Computed values

When rhodium incorporated on the hafnium sublattice in m-HfO2 (μ_tot(q = +1) = 2 μB, μ_tot(q = 0) = 1 μB) is calculated with DD-r2SCAN (remark: the spin is unsure), the ΔQ in the one-dimensional configuration coordinate diagram (+1/0) is 2.82 amu^½ Å and the largest single-atom relaxation between charge states +1 and 0 is 0.19 Å. When iron at a substitutional site in Si-I (μ_tot(q = +1) = 3 μB, μ_tot(q = 0) = 4 μB) is calculated with HSE (remark: the spin is unsure), the ΔQ in the one-dimensional configuration coordinate diagram (+1/0) is 1.34 amu^½ Å and the largest single-atom relaxation between charge states +1 and 0 is 0.08 Å. We ran r²SCAN on Re on Zr's site in monoclinic ZrO2 (space group P21/c) (net spin 2 μB at charge +1 and 3 μB at charge 0) and found that its ΔQ in the one-dimensional configuration coordinate diagram (+1/0) is 4.03 amu^½ Å and its largest single-atom relaxation between charge states +1 and 0 is 0.41 Å. When cadmium incorporated on the gallium sublattice in wurtzite GaN (μ_tot(q = 0) = 1 μB, μ_tot(q = -1) = 0 μB) is calculated with HSE, the ΔQ in the one-dimensional configuration coordinate diagram (0/-1) is 1.29 amu^½ Å and the largest single-atom relaxation between charge states 0 and -1 is 0.06 Å. We ran HISS on a nitrogen vacancy defect in β-Si3N4 (3-fold Si-coordinated N site, mean distance 1.74 Å, total magnetic moment 0 μB for q = -1 and 1 μB for q = -2, metastable configuration for q = -2) and found that its ΔQ in the one-dimensional configuration coordinate diagram (-1/-2) is 1.32 amu^½ Å and its largest single-atom relaxation between charge states -1 and -2 is 0.18 Å. We ran HSE on a regular Si atom (as a self-trapping site) near the interface of monoclinic HfO2(001) on amorphous SiO2 (0.6 Å into the amorphous SiO2 from interface 1, at a site bonded to 4 O) (remark: one site in one model; includes a wider rearrangement of the stack; this method missed its lab check; includes rebonding) and found that its ΔQ = (Σ mi ΔR_i²)^½ between charge states 0 and -2 is 16.6 amu^½ Å. We ran HSE on interstitial W in 4H-SiC (space group P63mc) (net spin 1 μB at charge +1 and 0 μB at charge 0) and found that its ΔQ in the one-dimensional configuration coordinate diagram (+1/0) is 1.38 amu^½ Å and its largest single-atom relaxation between charge states +1 and 0 is 0.10 Å. When Y on Si's site in alpha-quartz SiO2 (space group P3221) (net spin 1 μB at charge 0 and 0 μB at charge -1) is calculated with r²SCAN (remark: it has rearranged away from the named sites), the ΔQ in the one-dimensional configuration coordinate diagram (0/-1) is 1.88 amu^½ Å and the largest single-atom relaxation between charge states 0 and -1 is 0.14 Å. When interstitial hydrogen close to the interface between pseudomorphic Al0.25Ga0.75N and GaN(0001) (N-face (000-1) GaN/Al0.25Ga0.75N interface 2, 2.5 Å on the GaN side, bonded to 1 N in charge state +1, to 3 Ga in charge state -1) is calculated with HSE (remark: one site in one model; this method missed its lab check; includes rebonding), the ΔQ = (Σ mi ΔR_i²)^½ between charge states +1 and -1 is 7.7 amu^½ Å. We ran HISS on interstitial C in beta-Ga2O3 (space group C2/m) (net spin 1 μB at charge +1 and 0 μB at charge 0, in a metastable form at charge +1) (remark: one charge is never the lowest (negative U)) and found that its ΔQ in the one-dimensional configuration coordinate diagram (+1/0) is 2.42 amu^½ Å and its largest single-atom relaxation between charge states +1 and 0 is 0.19 Å. When platinum incorporated on the silicon sublattice in zinc blende Si0.5Ge0.5 (alloy with ordered site occupancy, spin-only moment 1 μ_B at charge state +1, 2 μ_B at charge state 0) is calculated with HISS (remark: the same atoms are lower as another defect; the spin is unsure), the ΔQ in the one-dimensional configuration coordinate diagram (+1/0) is 2.41 amu^½ Å and the largest single-atom relaxation between charge states +1 and 0 is 0.10 Å. When mercury at a substitutional site in diamond-cubic Ge (space group Fd-3m, #227) (μ_tot(q = -1) = 1 μB, μ_tot(q = -2) = 0 μB) is calculated with HSE, the ΔQ in the one-dimensional configuration coordinate diagram (-1/-2) is 1.55 amu^½ Å and the largest single-atom relaxation between charge states -1 and -2 is 0.05 Å. We ran HSE on near-interfacial interstitial H in a stack of nitrided SiO2 on the polar faces of 4H-SiC (in amorphous SiO2, 1.9 Å from interface 1 (nitrided SiO2 on Si-face 4H-SiC(0001)), bonded to 1 N for q = +1 and 1 Si for q = -1) (remark: one site in one model; one charge is only metastable; this method missed its lab check; includes rebonding) and found that its ΔQ = (Σ mi ΔR_i²)^½ between charge states +1 and 0 is 2.6 amu^½ Å. When an O vacancy near the interface of SiO2 on Si(110) (0.6 Å into the amorphous SiO2 from interface 2, at a site bonded to 2 Si) is calculated with HSE (remark: one site in one model; one charge is only metastable; this method missed its lab check; includes rebonding), the ΔQ = (Σ mi ΔR_i²)^½ between charge states +1 and 0 is 14.3 amu^½ Å. When ruthenium incorporated on the aluminum sublattice in wurtzite AlN (space group P63mc, #186) (μ_tot(q = +2) = 1 μB, μ_tot(q = +1) = 0 μB) is calculated with DD-r2SCAN, the ΔQ in the one-dimensional configuration coordinate diagram (+2/+1) is 0.91 amu^½ Å and the largest single-atom relaxation between charge states +2 and +1 is 0.07 Å. When an unsaturated bond on a Ga atom bonded to three As atoms, close to the interface of Al2O3 on In0.5Ga0.5As(110) (depth 1.1 Å in In0.5Ga0.5As from interface 1, upper In0.5Ga0.5As(110)/Al2O3 interface) is calculated with HSE (remark: one site in one model; one charge is only metastable; a charge may be bound only by the small cell; this method failed its lab check on Si and SiC; includes rebonding), the ΔQ = (Σ mi ΔR_i²)^½ between charge states +1 and -1 is 13.6 amu^½ Å. When an oxygen vacancy defect in A-La2O3 (O site type: 6 × La at mean 2.73 Å, spin polarization 0 μB at q = 0 and 1 μB at q = -1) is calculated with DD-r2SCAN (remark: one charge is never the lowest (negative U)), the ΔQ in the one-dimensional configuration coordinate diagram (0/-1) is 2.68 amu^½ Å and the largest single-atom relaxation between charge states 0 and -1 is 0.11 Å. We ran HSE on an O vacancy near the interface of a SiO2 layer on the polar faces of GaN (interface 1, GaN (0001) (Ga face)/amorphous SiO2, d = 5.8 Å into the SiO2, site bonded to 2 Si atoms) (remark: one site in one model; a metastable level; includes a wider rearrangement of the stack; not converged with the cell's size; this method missed its lab check; includes rebonding) and found that its ΔQ = (Σ mi ΔR_i²)^½ between charge states +1 and 0 is 24.9 amu^½ Å. We ran r²SCAN on a phosphorus vacancy defect in cubic InP (space group F-43m, #216) (μ_tot(q = +3) = 0 μB, μ_tot(q = +2) = 1 μB) (remark: one charge is never the lowest (negative U)) and found that its ΔQ in the one-dimensional configuration coordinate diagram (+3/+2) is 7.23 amu^½ Å and its largest single-atom relaxation between charge states +3 and +2 is 0.35 Å. When vanadium incorporated on the gallium sublattice in indium gallium zinc oxide InGaZnO4 (space group P2/m, #10) (ordered-cation model, N↑ − N↓ equivalent to 0 μB at q = +2 and 1 μB at q = +1) is calculated with HISS, the ΔQ in the one-dimensional configuration coordinate diagram (+2/+1) is 2.55 amu^½ Å and the largest single-atom relaxation between charge states +2 and +1 is 0.14 Å. When O_i near the interfaces of HfO2 with a SiO2 interlayer on Si(001) (interface 1: SiO2/top Si(001) face, depth into amorphous SiO2: 1.1 Å, bonded neighbors: 2 Si (charge 0), 2 Si (charge -2)) is calculated with HSE (remark: one site in one model; one charge is only metastable; the defect moves or rebonds away from this site; not converged with the cell's size; its depth differs with its charge; this method missed its lab check; includes rebonding), the ΔQ = (Σ mi ΔR_i²)^½ between charge states -1 and -2 is 22.6 amu^½ Å. When a vacancy of Zn in wurtzite ZnO (space group P63mc) (net spin 2 μB at charge 0 and 1 μB at charge -1) is calculated with r²SCAN, the ΔQ in the one-dimensional configuration coordinate diagram (0/-1) is 0.69 amu^½ Å and the largest single-atom relaxation between charge states 0 and -1 is 0.06 Å. We ran HSE on O vacancy in the vicinity of the a-InGaZn4O7/a-HfO2 interface (5.5 Å from interface 2 in a-HfO2, coordinated by 4 Hf) (remark: one site in one model; one charge is only metastable; a nearby site is lower; a lower state of another sort isn't counted; not converged with the cell's size; a lower structure may be missing; this method missed its lab check; includes rebonding) and found that its ΔQ = (Σ mi ΔR_i²)^½ between charge states +2 and 0 is 15.4 amu^½ Å.